formula; space group; system; theory; remark; result
intermetallic CoAu3Cu2Sn6(100) slab; C2/m, No. 12; t_film = 6.5 Å; HSE06 hybrid DFT; -; theoretical band gap 0.00 eV
ordered Si0.5Ge0.25Sn0.25; P3m1, No. 156; magnesium-on-tin substitution (next to 3 Ge and 1 Si), 1/12 substitution; MS1; doubtful: it includes the strain energy of another functional's geometry; substitution energy 0.52 eV
intermetallic Ru3Rh4Co7; P3m1, No. 156; manganese-on-cobalt substitution (site 1 of 7), Mn doping level: 14.3%; optB88-vdW; -; "density of states within about 0.4 eV of the Fermi level 1.292 states/eV per atom; spin polarisation near the Fermi level -3.93 %; net spin moment of the cell 6.367 μB; largest spin moment on one atom 1.581 μB"
strontium lanthanum nickel oxide SrLaNiO4; I4mm, No. 107; cobalt-on-nickel substitution, 1/5 substitution; DFT (PBEsol); doubtful; substitution energy -0.24 eV
intermetallic Fe3Pt2Ni; P4/mmm, No. 123; -; HSE06 hybrid DFT; -; "density of states within about 0.2 eV of the Fermi level 0.505 states/eV per atom; spin polarisation near the Fermi level -59.43 %; largest spin moment on one atom 3.462 μB"
YFBr2; P63/mmc; -; DFT-LDA; -; theoretical smallest direct gap 3.668 eV
AmRbO2F2(11-20) slab; R-3m, No. 166; t_film = 8.5 Å; HSE06 hybrid DFT; -; net magnetic moment 0.67 μB/atom
intermetallic Ag3Cu4; I4/mmm, No. 139; cadmium-on-silver substitution (12-fold site), 1/15 substitution; r2SCAN meta-GGA; -; "lattice constant a 2.845 Å; lattice constant c 24.28 Å; mean distance from the doped site to its 12 nearest neighbours 2.915 Å; change in volume per atom 0.470 %"